Simulation summary

CdSc2S4 (cadmium scandium sulfide) (space group #227) by r²SCAN → pressure derivative of the average refractive index (dn/dP) 5.63 10⁻³ per GPa, maximum stress-optic constant C 10.44 per TPa, maximum acousto-optic figure of merit M2 for longitudinal waves 2.65 10⁻¹⁵ s³/kg, largest Brillouin scattering figure of merit n⁷p²/ρv 229.8 10⁻⁹ m² s/kg
Tl3VO4 (space group Imm2) by r2SCAN+rVV10 → hole effective mass in the heaviest direction 1.61 m_0, splitting between the top two valence bands at the VBM 1.44 eV, minimum energy separation to the next conduction band for states near the CBM 0.69 eV, minimum splitting between the top two valence bands near the VBM 1.14 eV, splitting between the spin-up and spin-down conduction band minima 0.00 eV, splitting between the spin-up and spin-down valence band maxima 0.00 eV
LiMn2FeO6 (lithium manganese iron oxide) (space group #146) by r2SCAN+U → average volume per atom 9 Å^3/atom
Nb2VSiC (space group Cmcm) by r²SCAN → mass density 6.78 g/cm³, decomposition energy (negative if stable) 50 meV/atom, atomisation energy per atom 6.62 eV/atom, density of states at the Fermi level 0.47 per eV per atom